{"formula": "Zn on Ga's site with added H near the interface of Si3N4 on the polar faces of GaN", "case": "3.5 Å into the GaN from interface 1, the Ga face, (0001), of GaN against Si3N4", "xc": "HISS", "remark": "one site in one model; its depth differs with its charge; not checked against measurements", "passivation energy ΔE_pass w.r.t. molecular H2 at E_F − E_VBM = E_g/2 in GaN (< 0 if exothermic) [eV]": -1.50}
{"formula": "an O vacancy with added H near the interface of monoclinic HfO2(001) on amorphous SiO2", "case": "0.8 Å into the monoclinic HfO2 from interface 2", "xc": "r²SCAN", "remark": "one site in one model; the defect moves or rebonds away from this site; not checked against measurements", "passivation reaction energy (negative if exothermic) exchanging atoms with H2 molecules (Fermi level at mid-gap of monoclinic HfO2) [eV]": 0.01}
{"formula": "N vacancy with added H near the Si3N4/Si(001) interface", "case": "3.7 Å into the amorphous Si3N4 from interface 1", "xc": "HSE", "remark": "one site in one model; not checked against measurements", "energy of passivation with H2 molecules as the source or sink of atoms (E_F midway between the Si VBM and CBM, negative if exothermic) [eV]": -0.81}
{"formula": "Ga vacancy with added 2 H near the interface of Al2O3 on As-terminated In0.5Ga0.5As(001)", "case": "5.4 Å into the In0.5Ga0.5As from interface 1, the upper As-terminated (001) face of In0.5Ga0.5As against Al2O3", "xc": "HSE", "remark": "one site in one model; the defect moves or rebonds away from this site; not checked against measurements", "passivation energy ΔE_pass w.r.t. molecular H2 at E_F − E_VBM = E_g/2 in In0.5Ga0.5As (< 0 if exothermic) [eV]": -0.49}
{"formula": "B on Si's site with added H near the interface of pseudomorphic Si0.75Ge0.25 on Si(001)", "case": "0.7 Å into the Si0.75Ge0.25 from interface 1", "xc": "HISS", "remark": "one site in one model; not checked against measurements", "passivation energy ΔE_pass w.r.t. molecular H2 at E_F − E_VBM = E_g/2 in Si0.75Ge0.25 (< 0 if exothermic) [eV]": 0.56}
{"formula": "N vacancy plus H close to the interface between Al2O3 and the (0001) face of GaN", "case": "1.5 Å into the GaN from interface 1, the Ga face, (0001), of GaN against Al2O3", "xc": "r²SCAN", "remark": "one site in one model; the defect moves or rebonds away from this site; includes a wider rearrangement of the stack; the passivant doesn't stay bonded at the defect; its depth differs with its charge; not checked against measurements", "passivation energy ΔE_pass w.r.t. molecular H2 at E_F − E_VBM = E_g/2 in GaN (< 0 if exothermic) [eV]": 0.25}
{"formula": "substitutional B on the Si site with added H near the Si4O5N2/Si(001) interface", "case": "3.5 Å into the Si from interface 1", "xc": "HSE", "remark": "one site in one model; not checked against measurements", "energy of passivation with H2 molecules as the source or sink of atoms (E_F midway between the Si VBM and CBM, negative if exothermic) [eV]": 0.21}
{"formula": "N on C's site with added H near the interface of nitrided SiO2 on the polar faces of 4H-SiC", "case": "6.4 Å into the 4H-SiC from interface 1, the Si face, (0001), of 4H-SiC against nitrided SiO2", "xc": "HSE", "remark": "one site in one model; not checked against measurements", "energy of the passivation reaction with atoms taken from or returned to H2 molecules, for a Fermi level in the middle of the 4H-SiC band gap (negative when exothermic) [eV]": 1.78}
{"formula": "As on Si's site with added H near the interface of SiO2 on Si0.75Ge0.25(001) strained to Si", "case": "3.5 Å into the Si0.75Ge0.25 from interface 1", "xc": "HSE", "remark": "one site in one model; the passivant doesn't stay bonded at the defect; its depth differs with its charge; not checked against measurements", "passivation energy ΔE_pass w.r.t. molecular H2 at E_F − E_VBM = E_g/2 in Si0.75Ge0.25 (< 0 if exothermic) [eV]": 1.02}
{"formula": "oxygen vacancy with H added, close to the interface between Al2O3 and In-terminated InAs(001)", "case": "0.4 Å into the amorphous Al2O3 from interface 1, the upper cation-terminated (001) face of InAs against Al2O3", "xc": "r²SCAN", "remark": "one site in one model; includes a wider rearrangement of the stack; a lower structure may be missing; not checked against measurements", "passivation energy ΔE_pass w.r.t. molecular H2 at E_F − E_VBM = E_g/2 in InAs (< 0 if exothermic) [eV]": -0.42}
{"formula": "H-decorated V_O near the interface between amorphous Al2O3 and the (-201) face of β-Ga2O3", "case": "5.0 Å into the amorphous Al2O3 from interface 1", "xc": "r²SCAN", "remark": "one site in one model; a lower structure may be missing; the passivant doesn't stay bonded at the defect; not checked against measurements", "passivation reaction energy (negative if exothermic) exchanging atoms with H2 molecules (Fermi level at mid-gap of β-Ga2O3) [eV]": -0.29}
{"formula": "As vacancy with added H near the Al2O3/As-terminated GaAs(001) interface", "case": "0.7 Å into the GaAs from interface 1, the upper As-terminated (001) face of GaAs against Al2O3", "xc": "HSE", "remark": "one site in one model; includes a wider rearrangement of the stack; the defect moves or rebonds away from this site; its depth differs with its charge; not checked against measurements", "passivation energy ΔE_pass w.r.t. molecular H2 at E_F − E_VBM = E_g/2 in GaAs (< 0 if exothermic) [eV]": -0.77}